Calculated properties

| formula | symmetry | method | remark | energy of formation [eV/atom] | expt. |
|---|---|---|---|---|---|
| Ba2Mo2PO5 | P4/mmm | MS-PBEl | - | -1.86 | - |
| ordered Ba₂Al₀.₅In₀.₅SnBi | Pm, #6 | DFT (PBEsol) | - | -0.67 | - |
| BaBiO3 | P-1 | MACE-MPA-0 (machine-learned potential) | - | -1.98 | - |
| Ta₃Hf₃GeSi₂ | P-62m, #189 | PET-OMat-S (machine-learned potential) | - | -0.41 | - |
| Cd₃Ag₂Zn₂P₄ | P-3m1, #164 | hybrid DFT (HSE06) | doubtful: it includes the strain energy of another functional's geometry | 0.08 | - |
| AuAg | P4/nmm | DFT (r2SCAN) | - | -0.03 | Ag0.5Au0.5 (alloy, Fm-3m): formation enthalpy -0.95 kcal/mol (solid solution) |
| RhCo₄ | I4/m, #87 | PET-OMat-S (machine-learned potential) | - | 0.04 | - |
| YMnRh₂ | P4/mmm, #123 | WC | doubtful: it includes the strain energy of another functional's geometry | -0.40 | - |